Simulation summary

Formula	System	Theory	Remark	Result
a-In–Ga–Zn–O with cation ratio In:Ga:Zn = 4:1:1	In atom (neighbours O at 2.04, 2.09, 2.11, 2.21 and 2.38 Å; nearest metal Zn at 3.13 Å; 2.57 Å from the defect) at interstitial H (charge +1; as a hydroxyl; nearest metals In at 2.6 Å, In at 2.7 Å, In at 2.7 Å, In at 3.0 Å and In at 3.1 Å)	HSE06 on r2SCAN geometries	such values missed their lab check, which had only other elements; a learned potential made the glass	¹¹⁵In quadrupolar coupling constant C_Q 365 MHz; η_Q 0.76
amorphous In-Ga-O with In:Ga = 2:1	In atom (bonded to 6 O; 4.00 Å from the defect) at interstitial H (charge +1; as a hydroxyl; nearest metals In at 2.6 Å, In at 2.6 Å, In at 2.8 Å, Ga at 2.8 Å and Ga at 3.0 Å)	DFT (r2SCAN)	such values missed their lab check, which had only other elements; a learned potential made the glass	¹¹⁵In quadrupolar coupling constant C_Q 157 MHz; η_Q 0.23
amorphous In-Ga-O with In:Ga = 1:2	In atom (bonded to 6 O; to 5 O without the defect; 3.38 Å from the defect) at interstitial H (charge +1; as a hydroxyl; nearest metals Ga at 2.4 Å, In at 2.6 Å, Ga at 3.1 Å, Ga at 3.2 Å and In at 3.2 Å)	HSE06 on r2SCAN geometries	such values missed their lab check, which had only other elements; a learned potential made the glass; includes a lasting rearrangement of the glass	¹¹⁵In quadrupolar coupling constant C_Q -168 MHz
amorphous In-Zn-O with In:Zn = 1:1	In atom (bonded to 5 O at 2.08 to 2.20 Å), defect-free, quenched sample 7	r2SCAN with semicore states	such values missed their lab check, which had only other elements; a learned potential made the glass	¹¹⁵In quadrupolar coupling constant C_Q 318 MHz
amorphous InGaZnO₄ quenched at 3 K/ps	In atom (bonded to 5 O; 2.83 Å from the defect) at an O vacancy with one H 3.4 Å away (charge -1; as H on metal; the missing O was bonded to 2 Ga and 2 Zn; the metals nearest to the vacant site are Zn at 1.3 Å, Zn at 1.6 Å, Ga at 2.3 Å, In at 2.8 Å and Ga at 3.2 Å)	HSE06 on r2SCAN geometries	such values missed their lab check, which had only other elements; a learned potential made the glass; it may ionize in a larger cell; metals trap two of the electrons, and in HSE06 such forms are almost never as stable as charge +1; the sign means little, as η is near 1	¹¹⁵In quadrupolar coupling constant C_Q 150 MHz
amorphous In-Zn-O with In:Zn = 2:1	In atom (bonded to 5 O; 3.98 Å from the defect) at an O vacancy with one H 3.7 Å away (charge -1; as H on metal; the missing O was bonded to 1 In and 2 Zn; the metals nearest to the vacant site are Zn at 1.7 Å, In at 1.8 Å, Zn at 1.8 Å, Zn at 3.0 Å and In at 3.4 Å)	HSE06 on r2SCAN geometries	such values missed their lab check, which had only other elements; a learned potential made the glass; it may ionize in a larger cell; metals trap two of the electrons, and in HSE06 such forms are almost never as stable as charge +1	¹¹⁵In quadrupolar coupling constant C_Q -114 MHz
amorphous In-Zn oxide (In:Zn = 5:1)	In atom (bonded to 5 O; 3.52 Å from the defect) at interstitial H (charge +1; as a hydroxyl; nearest metals Zn at 2.4 Å, In at 2.6 Å, Zn at 2.7 Å, In at 2.7 Å and In at 2.8 Å)	DFT (r2SCAN)	such values missed their lab check, which had only other elements; a learned potential made the glass	¹¹⁵In quadrupolar coupling constant C_Q -176 MHz; η_Q 0.43
amorphous In-Ga-Zn oxide (In:Ga:Zn = 3:2:1)	In atom (bonded to 6 O at 2.06 to 2.41 Å), defect-free, quenched sample 8	r2SCAN with semicore states	such values missed their lab check, which had only other elements; a learned potential made the glass	¹¹⁵In quadrupolar coupling constant C_Q -279 MHz
amorphous In-Ga-Zn oxide (In:Ga:Zn = 2:3:1)	In atom (bonded to 6 O; 3.98 Å from the defect) at an O vacancy with one H 4.2 Å away (charge -1; as H on metal; the missing O was bonded to 2 In and 2 Ga; the metals nearest to the vacant site are In at 1.6 Å, Zn at 1.8 Å, Ga at 1.9 Å, Ga at 3.1 Å and Ga at 3.6 Å)	HSE06 on r2SCAN geometries	such values missed their lab check, which had only other elements; a learned potential made the glass; it may ionize in a larger cell; metals trap two of the electrons, and in HSE06 such forms are almost never as stable as charge +1	¹¹⁵In quadrupolar coupling constant C_Q -256 MHz
a-In–Ga–Zn–O with cation ratio In:Ga:Zn = 3:1:1	In atom (bonded to 6 O at 2.04 to 2.32 Å), defect-free, quenched sample 6	r2SCAN with semicore states	such values missed their lab check, which had only other elements; a learned potential made the glass	¹¹⁵In quadrupolar coupling constant C_Q 295 MHz
amorphous In-Ga-O with In:Ga = 3:1	In atom (neighbours O at 2.05, 2.10, 2.11, 2.12 and 2.32 Å; nearest metal In at 3.08 Å; 2.45 Å from the defect) at an O vacancy (charge +2; the missing O was bonded to 2 In and 1 Ga; nearest metals Ga at 2.3 Å, In at 2.5 Å, In at 2.5 Å, Ga at 2.6 Å and In at 2.9 Å)	LAK on r2SCAN geometries	such values missed their lab check, which had only other elements; a learned potential made the glass	¹¹⁵In quadrupolar coupling constant C_Q 345 MHz; η_Q 0.67
amorphous In-Zn-O with In:Zn = 1:5	In atom (bonded to 5 O; 2.76 Å from the defect) at an O vacancy holding two H (charge +2; as one H on metal and a hydroxyl; the missing O was bonded to 4 Zn; nearest metals Zn at 1.9 Å, Zn at 2.0 Å, Zn at 2.2 Å, Zn at 2.4 Å and Zn at 2.7 Å)	DFT (r2SCAN)	such values missed their lab check, which had only other elements; a learned potential made the glass	¹¹⁵In quadrupolar coupling constant C_Q 190 MHz; η_Q 0.56
a-In–Ga–Zn–O with cation ratio In:Ga:Zn = 5:1:6	In atom (bonded to 6 O; 3.74 Å from the defect) at an O vacancy (charge +2; the missing O was bonded to 1 In and 3 Zn; nearest metals Zn at 2.2 Å, In at 2.3 Å, Zn at 2.3 Å, Zn at 2.9 Å and Zn at 3.7 Å)	DFT (r2SCAN)	such values missed their lab check, which had only other elements; a learned potential made the glass; includes a lasting rearrangement of the glass; the sign means little, as η is near 1	¹¹⁵In quadrupolar coupling constant C_Q 147 MHz; η_Q 0.99
a-In–Ga–Zn–O with cation ratio In:Ga:Zn = 10:1:1	In atom (bonded to 5 O at 2.10 to 2.29 Å), defect-free, quenched sample 7	LAK on r2SCAN geometries	such values missed their lab check, which had only other elements; a learned potential made the glass	¹¹⁵In quadrupolar coupling constant C_Q 166 MHz
a-In–Ga–Zn–O with cation ratio In:Ga:Zn = 2:1:2	In atom (bonded to 5 O at 2.08 to 2.30 Å), defect-free, quenched sample 5	LAK on r2SCAN geometries	such values missed their lab check, which had only other elements; a learned potential made the glass	¹¹⁵In quadrupolar coupling constant C_Q 238 MHz
amorphous In-Ga-Zn oxide (In:Ga:Zn = 2:1:3)	In atom (bonded to 5 O at 2.05 to 2.52 Å), defect-free, quenched sample 5	r2SCAN with semicore states	such values missed their lab check, which had only other elements; a learned potential made the glass; the sign means little, as η is near 1	¹¹⁵In quadrupolar coupling constant C_Q 217 MHz
a-In–Ga–Zn–O with cation ratio In:Ga:Zn = 2:1:1	In atom (bonded to 5 O at 2.05 to 2.16 Å), defect-free, quenched sample 8	r2SCAN with semicore states	such values missed their lab check, which had only other elements; a learned potential made the glass	¹¹⁵In quadrupolar coupling constant C_Q 224 MHz
amorphous In₂O₃ (a-In₂O₃)	In atom (bonded to 5 O; 3.87 Å from the defect) at interstitial H (charge -1; as H on metal; nearest metals In at 1.9 Å, In at 2.0 Å, In at 2.8 Å, In at 3.0 Å and In at 3.3 Å)	LAK on r2SCAN geometries	such values missed their lab check, which had only other elements; a learned potential made the glass; usually not the lowest form at this charge; the sign means little, as η is near 1	¹¹⁵In quadrupolar coupling constant C_Q -147 MHz